Calculated properties

compound & space group & system & theory & remark & result \\
\hline
α-quartz SiO2 & P3221 & Mg on Si's site next to P on Si's site, net spin 1 μB at charge 0 and 0 μB at charge -1 & HSE06 & such energies were too low in their lab check & vertical emission energy if radiative (electron capture at charge 0) 4.24 eV; vertical photoionization energy (electron release from charge -1) 6.50 eV; vertical emission energy if radiative (hole capture at charge -1) 1.32 eV; vertical photoionization energy (hole release from charge 0) 3.59 eV \\
initially clean W(110) with 14.2 H atoms added per nm² & - & recoil ejection of WH from the surface, WH incl. shared ligands, outward surface-normal recoil of 11.74 eV (one trajectory), 10 W-W, 2 W-H, 2 H-W surface bonds, W 1.10 Å below the top atom, 0.85 nm² cell, 0 K, fragment: kicked atoms plus attached ligands, detached ones removed & r2SCAN molecular dynamics & - & kinetic energy of the departing fragment along the normal (at 164.26 fs) 1.22 eV; kinetic energy of the departing fragment along the normal (at 211.7 fs) 0.88 eV; kinetic energy of the departing fragment along the normal (at 263.62 fs) 0.74 eV \\
H-containing amorphous SiBCN (8 at.% H, simulated as Si28B24N54C8H10) & - & reaction B-C + HBr → B-Br + H-C of one molecule with one B-C bond, for the bond with the lowest-energy transition state found & r2SCAN on r2SCAN+rVV10 geometries & barely checked against measurements; the glass is a bond-switching model; this glass's gap and easiest reactions may be those of defects; probably about 0.2 eV too low, to judge by coupled cluster on molecules; the molecule may have easier ways to react & activation barrier (from the molecule's lowest state beside the bond) 2.16 eV \\
Mo((CH3)3CN)2Cl2 adsorbed on Mo(110) precovered with 2.3 (CH3)3CN per nm² & - & cell cross-section 1.75 nm^2 & r2SCAN+rVV10//rev-vdW-DF2 & the same calculation in rev-vdW-DF2 missed its lab check on clean surfaces; it may split as it lands & adsorption energy (negative if bound) -4.14 eV \\
reaction Ta(NH2)Cp2* → TaCp2(NH)* + H* on N-terminated ε-TaN(10-11) & - & - & optB88-vdW//rev-vdW-DF2 & this method puts whole depositions too far uphill & reaction energy (each species adsorbed separately) -1.33 eV \\
ZrSiO4 (amorphous) & - & reaction Si-O + NH3 → Si-NH2 + H-O of one molecule with one Si-O bond, at the TS of a bond of 1.68 Å taken as typical, attacked Si having 4 O neighbours, leaving O having 2 Si and 1 Zr neighbours at 87° and 123° from the bond & r2SCAN+rVV10 & a learned potential made the glass; other bonds change too; the highest of 3 saddles; a higher saddle may lie on the way & distance from the attacked Si to the leaving O 2.15 Å; distance from the attacked Si to the molecule's N 1.91 Å; distance from the molecule's N to the transferred H 1.02 Å; distance from the leaving O to the transferred H 2.49 Å \\
β-trisilicon tetranitride & - & B-on-Si substitution neighboring a N vacancy, N site with 3 Si ligands, mean bond length 1.73 Å, net spin moment 0 μB when the charge is +2 and 1 μB when it is +1 & r2SCAN & one charge is never the lowest (negative U); such energies were too low in their lab check & vertical emission energy if radiative (electron capture at charge +2) 1.95 eV; vertical photoionization energy (hole release from charge +2) 3.04 eV \\
alpha-gallium(III) nitride & - & Al-on-Ga substitution neighboring a Si-on-Ga substitution, charge +1, atom: Si with 4 N at 1.78 to 1.79 Å, part of the defect & r2SCAN & - & Bader charge of Si (ground state) 3.04 e \\
amorphous Ga-Zn oxide (Ga:Zn = 1:1) & - & Zn atom (bonded to 4 O and 1 H; to 5 O without the defect; 1.73 Å from the defect) at interstitial H (charge -1; as H on metal; nearest metals Zn at 1.7 Å, Zn at 1.7 Å, Ga at 2.6 Å, Ga at 3.0 Å and Zn at 3.4 Å) & r2SCAN & such values missed their lab check; a learned potential made the glass; the structure isn't a minimum in HSE06; usually not the lowest form at this charge & quadrupole coupling C_Q of ⁶⁷Zn 22.1 MHz; field-gradient asymmetry η 0.25 \\
amorphous Ga-Zn oxide (Ga:Zn = 1:5) & - & O atom (bonded to 4 Zn; 2.71 Å from the defect) at an O vacancy holding one H (charge -1; as H on metal; the missing O was bonded to 1 Ga and 2 Zn; nearest metals Ga at 1.5 Å, Zn at 1.5 Å, Zn at 1.9 Å, Zn at 3.1 Å and Zn at 3.2 Å) & HSE06 on r2SCAN geometries & such values missed their lab check; a learned potential made the glass; it may ionize in a larger cell; metals trap two of the electrons, and in HSE06 such forms are almost never as stable as charge +1 & quadrupole coupling C_Q of ¹⁷O -1.57 MHz \\
monoclinic gallia & - & As-on-Ga substitution, Ga site with 4 O ligands, mean bond length 1.84 Å, net spin moment 0 μB when the charge is +2 and 1 μB when it is +1 & DD-r2SCAN & one charge is never the lowest (negative U); from an extrapolated curve; such values missed their lab check & relaxation energy (charge +1, from the geometry of charge +2) 2.17 eV; Huang Rhys factor (charge +1, from the geometry of charge +2) 45 \\
gaseous Ru(allyl)I(CO)2 & - & name: (allyl)dicarbonyliodoruthenium & G0W0@ωB97X-D3(BJ)//ωB97X-D3(BJ) & not checked against measurements & binding energy of occupied level 1 (counted from the highest, with levels of like energy grouped) 8.0 eV; binding energy of occupied level 2 (counted from the highest, with levels of like energy grouped) 8.5 eV; binding energy of occupied level 3 (counted from the highest, with levels of like energy grouped) 9.2 eV; binding energy of occupied level 4 (counted from the highest, with levels of like energy grouped) 10.1 eV; binding energy of occupied level 5 (counted from the highest, with levels of like energy grouped) 10.5 eV; binding energy of occupied level 6 (counted from the highest, with levels of like energy grouped) 10.7 eV \\
polar orthorhombic Hf0.5Zr0.5O2 (space group 29) with cation-site Eu at 6.25% and compensating O vacancies on 1.56% of the O sublattice & - & zero stress, single Hf15Zr15Eu2O63 SQS cell, homogeneous polarization switching with polar and spacer layers interchanged & HSE06 on r2SCAN+rVV10 geometries & not checked against measurements & switching barrier 46.4 meV per formula unit \\
SiH2I2* → SiHI2* + H* on the Si/Ti-terminated C54-TiSi2(131) surface (lattice parameters a < b < c) & - & - & harmonic transition-state theory on optB88-vdW//rev-vdW-DF2 & the same calculation in rev-vdW-DF2 missed its lab check on barriers; it probably has a faster way to split & log10 of the backward rate constant in s⁻¹ (300 °C, per site at unit coverages) 5.6; log10 of the reaction probability per collision from the gas (300 °C) 0.0 \\
amorphous InGaZnO4 of low density (5.24 g/cm³) & - & O atom (bonded to 1 In, 1 Ga and 1 Zn; 2.90 Å from the defect) at interstitial H (charge +1; as a hydroxyl; nearest metals Ga at 2.4 Å, Ga at 2.6 Å, In at 2.8 Å, In at 3.1 Å and Zn at 3.3 Å) & LAK on r2SCAN geometries & such values missed their lab check; a learned potential made the glass; includes a lasting rearrangement of the glass & quadrupole coupling C_Q of ¹⁷O 4.63 MHz \\
bare (-111) surface of monoclinic ZrO2 & - & reaction Zr(NMe2)4 → Zr(NMe2)3* + NMe2* (dissociative adsorption), slab area 1.33 nm² per cell & r2SCAN+rVV10 & this method missed its lab check on barriers; a higher saddle may lie on the way; a lower path may exist; other bonds change too; the saddle covers only a later part of the step; the saddle covers only part of the step & reverse barrier 0.31 eV \\
CH3CH2I(ads) → C2H5(ads) + I(ads) on Ru(0001) with 0.6 nm⁻² of preadsorbed para-cymene & - & 1.59 nm² cell, cymene: p-cymene & rev-vdW-DF2 & this method missed its lab check on clean surfaces' barriers & activation barrier from the adsorbed reactant 0.41 eV; reverse activation barrier from the separately adsorbed products 1.94 eV \\
otherwise hydrogen-terminated Si(110) surface & - & band of the symmetric Ga-Cl stretch of Cl bonded to Ga (mixed with the Si-Ga stretch of Ga bonded to two Cl and Si; motion of the slab's own bonds; one mode per cell) at the reacting site after the step GaCl3(g) → GaCl2* + Cl* (at two bonded surface atoms (bare Si and bare Si)), supercell cross-section 1.3 nm² & rev-vdW-DF2 & the product may have lower forms; less sure, as it couples to atoms that were held & harmonic wavenumber 410 cm-1 \\
As2Se3 (amorphous) & - & reaction Se-Se + H2 → Se-H + H-Se of one molecule with one Se-Se bond, typical homopolar bond of 2.36 Å, target Se with 1 Se and 1 As neighbours, departing Se with 1 Se and 1 As neighbours, making 97° with the bond & r2SCAN on r2SCAN+rVV10 geometries & the same calculation in r2SCAN+rVV10 missed its lab check on reaction energies; a learned potential made the glass & reaction energy (from the free gas and the empty glass, negative if favourable) 0.23 eV \\
SiH2I2 adsorbed on Ni/Si-terminated NiSi(111) precovered with 5.2 I per nm² & - & 1.16 nm² cell & rev-vdW-DF2 & this method missed its lab check on clean surfaces; it may split as it lands & adsorption energy (negative if bound) -0.42 eV \\
pristine (-111) facet of m-HfO2 & - & C atom (in C12H10Co2O6; bonded to 3 C and Co) of reacted dicobalt hexacarbonyl tert-butylacetylene (rearranged), adsorbed at an areal density of 0.76/nm² & PBEsol ΔSCF on r2SCAN+rVV10 geometries & not checked against measurements; other products may be lower; less sure, as electrons probably drifted into a level that the hole pulls down & core-level C 1s binding-energy shift (relative to C bonded to 2 C and 2 Co in gaseous CCTBA) -0.02 eV \\
amorphous phase of In-Ga-Zn-O with 10:1:1 cation stoichiometry & - & O atom (bonded to 3 In and 1 Zn; 3.98 Å from the defect) at an O vacancy (charge +2; the missing O was bonded to 4 In; nearest metals In at 2.1 Å, In at 2.2 Å, In at 2.5 Å, In at 2.7 Å and In at 3.0 Å) & r2SCAN & such values missed their lab check; a learned potential made the glass; includes a lasting rearrangement of the glass & quadrupole coupling C_Q of ¹⁷O 2.05 MHz; field-gradient asymmetry η 0.52 \\
rhenium & #194 & Mg at a substitutional site & RPBE on r2SCAN geometries & not checked against measurements & solution energy (against bulk Mg) 1.49 eV \\
hydroxylated hexagonal La2O3(0001), with 10.0 OH per nm² & - & reaction O-H* + O-Zr(NEtMe)3* → (O)2Zr(NEtMe)2* + HNEtMe (later ligand exchange; following O-H* + Zr(NEtMe)4 → O-Zr(NEtMe)3* + HNEtMe; the grafted Zr is bonded to one O and one OH of the surface), 1.20 nm² cell & HSE06-D3(BJ)//r2SCAN+rVV10 & r2SCAN+rVV10 missed its lab check on barriers & activation barrier 0.26 eV; reverse barrier (from the adsorbed products) 0.73 eV; overall barrier (largest rise from any state to a later one, desorption included) 0.82 eV \\
zinc-blende gallium(III) phosphide & #216 & Sn-on-P substitution, charge 0, spin 1/2, about C1 symmetry, nucleus: P with 4 Ga at 2.35 to 2.37 Å, 3.84 Å from the atom with the most spin & PBEsol on HSE06 geometries & - & net spin on the atom (in its Voronoi cell) 0.042 electrons \\
loss of one H atom from adsorbed CH3C to the Rh(100) surface, leaving CH2C* and H* & - & - & rev-vdW-DF2 & - & C-H distance in the transition state (breaking bond) 1.62 Å; magnitude of the transition state's imaginary frequency (rigid slab) 813 cm-1; net Bader charge on the adsorbate in the transition state -0.33 e; zero-point correction to the forward barrier -0.13 eV \\
corundum (aluminium oxide) & - & Si-on-Al substitution neighboring a Si-on-Al substitution, charge +1, spin 1/2, about C1 symmetry, nucleus: O with 3 Al at 1.80 to 1.91 Å, 2.3 Å from the atom with the most spin & HSE06 & this charge is never the stable one & principal ¹⁷O hyperfine value (smallest in size) -81.5 MHz; principal ¹⁷O hyperfine value (middle in size) -81.6 MHz; principal ¹⁷O hyperfine value (largest in size) -117 MHz; core-polarization part of the isotropic ¹⁷O hyperfine coupling 8.01 MHz \\
(100) ScF3 at the fivefold site & - & reaction Sc* + 3 F* + 2 NMe3(g) → Sc vacancy + ScF3(NMe3)2(g) at a top Sc atom (originally bonded to 5 F), 1.62 nm^2 surface supercell & r2SCAN+rVV10 & not checked against measurements; includes a rearrangement of the surface; the vacancy's form may be peculiar to r2SCAN+rVV10 & overall reaction energy per atom removed 2.43 eV \\
O vacancy near the interface of SiO2 on 4H-SiC, polar (0001)/(000-1) faces & - & 1.2 Å into the amorphous SiO2 from interface 2, the C face, (000-1), of 4H-SiC against SiO2, total charge 0, reaction: Si-Si + H2O → Si-OH + H-Si & RPBE & one path at one site in one model; not checked against measurements & reaction energy (final less initial state) -1.42 eV \\
intermediate of the gas-phase ligand exchange Cu(dmap)2 + SiH2I2 → Cu(dmap)I + SiH2IOCH(CH2N(CH3)2)(CH3) & - & doublet, with both the old and the new bonds; dmap: 1-dimethylamino-2-propoxide & r2SCAN-D4//ωB97X-D3(BJ) & not checked against measurements & enthalpy at 298 K relative to the separated reactants -64.1 kJ/mol \\
(111) face of bare iridium & - & ordered monolayer of the carboxylic acid C7H6O2 (R-COOH → RCOO* + ½ H2, R = phenyl), 5.24 × 10¹⁴ molecules/cm², 2 per cell & rev-vdW-DF2 & this kind of calculation missed its lab check; such changes were mostly too negative & change in work function on coating -2.48 eV \\
a 4-atom In cluster on a free monolayer of MoS2, with one top S in 16 missing & - & unreacted with the surface & PBEsol & the same calculation in r2SCAN+rVV10 missed its lab check; the flat form isn't level & energy of the heaped or upright form less the flat-lying form 0.21 eV \\